PET-MAD-S 1.6 (machine-learned potential) run on IrSi2Ti [No. 11], +2% biaxial strain in the (001) plane finished: atomic volume = 14.4 A^3/atom